DFT results

Q: What does HSE06 at r²SCAN's lattice give for N on O's site next to a vacancy of O in Cu2O (Pn-3m) (charge -1, Cs but nearly C3v symmetry) (remark: the structure may be metastable in r2SCAN)?
A: The mean distance from N to 4 Cu neighbours (for the defect's N) is 1.808 Å.